compound; case; theory; remark; In 3d core-level shift (CLS) from the mean In binding energy in the pristine film [eV]
a-InGaZnO₄ (cooling rate 270 K/ps); "In atom (with a share of the trapped electrons; neighbours O at 2.15, 2.20, 2.20 and 2.24 Å; nearest metal Zn at 2.83 Å; 1.75 Å from the defect) at an O vacancy (charge 0; the missing O was bonded to 1 In and 2 Zn; nearest metals Zn at 1.4 Å, In at 1.7 Å, Zn at 1.8 Å, In at 3.2 Å and Zn at 3.5 Å)"; LAK ΔSCF on r²SCAN geometries; "not checked against measurements; a learned potential made the glass; the structure isn't a minimum in HSE06"; 0.11